First-principles data

Compound  Space group  System  Functional  Vacuum work function [eV]
CuLaNiSi2(100) slab  P4/nmm  6.1-Å-thick slab  PBEsol  3.86